DFT results

NbWS2Se2 (space group P3m1), neutral Se vacancy (site 4 of 4), 48-atom cell / hybrid DFT (HSE06) / electronic density of states near the Fermi level (within about 0.4 eV): 0.213 states/eV per atom
cubic RbBaHgBi (space group F-43m, cubic), (110) surface, film thickness 11.9 Å / MS-PBEl / ionization energy: 2.63 eV
Ni4BC (space group I422) / BEEF-vdW / electronic density of states near the Fermi level (within about 0.4 eV): 0.618 states/eV per atom / formation energy referenced to the I4/mcm phases of Ni2B and Ni2C: 2.064 meV/atom
hexagonal Y3CBi (space group P63/mmc, hexagonal), (10-10) surface, film thickness 11.7 Å / DFT-LDA / theoretical band gap: 0.00 eV
orthorhombic SrAl4Ga2 (space group Pmm2, orthorhombic) / hybrid DFT (HSE06) / electronic density of states near the Fermi level (within about 0.4 eV): 0.234 states/eV per atom
PdAg2F5 (space group C2/c), (100) surface, 10.0 Å film / GAM (remark: doubtful) / work function: 5.74 eV
monoclinic ZrTiTe4 (space group P2/m, monoclinic), Co atom occupying a Ti lattice site, 1-in-4 replacement / SevenNet-0 (machine-learned potential) (remark: doubtful: it includes the strain energy of another functional's geometry) / substitution energy E_sub: 1.99 eV
tetragonal SrTiPd6 (space group P4/mmm, tetragonal), neutral vacancy on the Sr sublattice, 32-atom supercell, referenced to the pure elements / TM (remark: doubtful: it includes the strain energy of another functional's geometry) / formation enthalpy: 3.32 eV
Ta4WTe10 (space group Cm) / r²SCAN+rVV10 / electronic density of states near the Fermi level (within about 0.4 eV): 0.569 states/eV per atom
cubic TiMnCoGe (space group F-43m, cubic), neutral Ge antisite on the Co site, supercell of 32 atoms / optPBE-vdW (remark: doubtful) / total spin magnetic moment of the cell: 0.991 μB / maximum local spin moment: 0.152 μB
cubic Fr2RbGaF6 (space group Fm-3m, cubic), Ge atom occupying a Ga lattice site, 1-in-4 replacement / r²SCAN+D3(BJ)-ATM / substitution energy E_sub: 3.35 eV
trigonal HfTaNbN3 (space group P3m1, trigonal), neutral vacancy on the Ta sublattice (site 2 of 2), 48-atom supercell, referenced to the pure elements / hybrid DFT (HSE06) (remark: doubtful: it includes the strain energy of another functional's geometry) / formation enthalpy: 2.38 eV
trigonal RaGaAs (space group P3m1, trigonal), (11-20) surface, film thickness 8.7 Å / DFT (PBEsol) / surface energy σ: 0.46 J m-2
trigonal Hf3NbAl2C2 (space group P3m1, trigonal), (11-20) surface, film thickness 8.0 Å / DFT (r2SCAN) / electronic density of states near the Fermi level (within about 0.2 eV): 0.540 states/eV per atom
tetragonal Ba2VS4 (space group I4/mmm, tetragonal), (100) surface, film thickness 11.5 Å / DFT (r2SCAN) / ⟨dNN⟩: 2.588 Å / geometric slab thickness excluding atomic radii: 9.743 Å / shortest interatomic contact: 2.145 Å
hexagonal MgCuP (space group P63mc, hexagonal) / AM05 / theoretical band gap: 0.40 eV